Computed values

DyRhIn5 (P4/mmm) / r2SCAN meta-GGA / second-order elastic constant C11: 141 GPa / second-order elastic constant C12: 41.8 GPa / second-order elastic constant C13: 55.4 GPa / second-order elastic constant C33: 136 GPa / second-order elastic constant C44: 37.8 GPa / second-order elastic constant C66: 34.1 GPa
Ta6Mo2Os (C2/m) / r2SCAN meta-GGA / Im ε_inter at ħω = 0.5 eV: 62 / Im ε_inter at ħω = 0.75 eV: 32 / Im ε_inter at ħω = 1 eV: 23 / Im ε_inter at ħω = 1.25 eV: 24 / Im ε_inter at ħω = 1.5 eV: 33 / Im ε_inter at ħω = 2 eV: 27
Ni2PtAl (P4/mmm) / r2SCAN meta-GGA / Im ε_inter at ħω = 3 eV: 12 / Im ε_inter at ħω = 5 eV: 6.1
LaPdBi (P6_3mc) / r²SCAN+rVV10 / average QTAIM atomic volume of La: 22.8 Å^3 / average QTAIM atomic volume of Pd: 24.0 Å^3 / average QTAIM atomic volume of Bi: 31.2 Å^3
Mo2Co3Ir3 (Pm) / r2SCAN meta-GGA / second-order elastic constant C44: 127 GPa / second-order elastic constant C55: 148 GPa / second-order elastic constant C66: 118 GPa / second-order elastic constant C15: 5.9 GPa / second-order elastic constant C25: 23.1 GPa / second-order elastic constant C35: -30.7 GPa
RuRh2Ga3 (P-3m1) / r2SCAN meta-GGA / real part of the relative permittivity at 633 nm: 4.6 / ε″(633 nm): 16
La2CoGa6 (Fm-3m) / r2SCAN meta-GGA / DOS at E_F: 0.34 per eV per atom
KH2Cl3 (C2/c) / r²SCAN shifted to the HSE06 gap / principal index of refraction at λ = 589 nm with vibration direction 36° from c: 1.52 / b-axis refractive index at 589 nm: 1.65 / 589 nm refractive index along an indicatrix axis inclined at 13° to a: 1.68
PbTiWO6 (P-31c) / r2SCAN meta-GGA / atomic volume: 13.8 Å³ per atom
Ti2PdZn3 (Cmmm) / r2SCAN meta-GGA / magnetic moment per atom: 0.22 μ_B/atom
TiCr5 (Cmmm) / r2SCAN meta-GGA / net magnetization: 0.25 T / P(E_F): -75 %
K2MnI4 (P2_1/m) / r²SCAN+U+rVV10 / atomic volume: 41.0 Å³ per atom